LAK run on Ga2Y (space group No. 191) finished: density of states within about 0.2 eV of the Fermi level = 0.365 states/eV per atom, mean Fermi velocity = 6.972 10⁵ m/s
revPBE run on AgAl5MoW (space group No. 123), +3.6% (100) biaxial strain finished: density of states within about 0.2 eV of the Fermi level = 0.238 states/eV per atom
r2SCAN run on CN2Ti3 (space group No. 71), -1.2% (010) biaxial strain finished: density of states within about 0.2 eV of the Fermi level = 0.343 states/eV per atom, energy relative to the unstrained cell = 6.461 meV/atom, mean in-plane stress, positive in tension = -8.580 GPa
PBEsol run on Cu2Ir2MoW3 (space group No. 6) finished: density of states within about 0.2 eV of the Fermi level = 0.703 states/eV per atom